DFT results

1. Eu2(SO4)3 (R-3c): r²SCAN mean atomic volume 18.1 Å^3/atom
2. ZrU3Tl3S8 (R-3m): r2SCAN+rVV10 mean atomic volume 27.3 Å^3/atom
3. CaNH (Pnma): r²SCAN mean atomic volume 12.3 Å^3/atom
4. Bi2CuPd9 (P4/mmm): r²SCAN mean atomic volume 16.2 Å^3/atom
5. Ni5V(PO4)6 (R3): r2SCAN+U mean atomic volume 11.7 Å^3/atom
6. NaPdInF6 (P-31c): r²SCAN mean atomic volume 14.2 Å^3/atom
7. Zr4C2ON (P2/m): r²SCAN mean atomic volume 12.6 Å^3/atom
8. In2Ba6O (P2_1/c): r²SCAN mean atomic volume 40.2 Å^3/atom
9. Rb2PrUS4 (P2/m): r2SCAN+rVV10 mean atomic volume 29.1 Å^3/atom
10. In4MnCaSe8 (R3m): r2SCAN+rVV10 mean atomic volume 26.8 Å^3/atom
11. Cu8SnS8 (P-4m2): r²SCAN mean atomic volume 17.7 Å^3/atom
12. CaSc4S6 (Cmcm): r²SCAN mean atomic volume 19.7 Å^3/atom
13. CeTl2KCl6 (P2_1/c): r2SCAN+U mean atomic volume 33.0 Å^3/atom
14. Na5OI2Br (Immm): r2SCAN+rVV10 mean atomic volume 25.4 Å^3/atom
15. NiTa8 (I4/mmm): r²SCAN mean atomic volume 17.2 Å^3/atom
16. VRaOF4 (Fdd2): r2SCAN+U mean atomic volume 15.0 Å^3/atom